DFT results

At the PET-OMat-S (machine-learned potential) level, a neutral tellurium vacancy (3-fold site) in rhombohedral MnBi2Te4 [#166] (biaxially strained by +3% in the (0001) plane, supercell of 28 atoms, pure-element chemical potentials) (remark: doubtful: it includes the strain energy of another functional's geometry) shows an E_f of 1.3 eV.

At the PBE level, a neutral iodine vacancy in demicheleite-(I) (BiSI) (24-atom supercell, referenced to the pure elements) (remark: doubtful: it includes the strain energy of another functional's geometry) shows an E_f of 1.8 eV.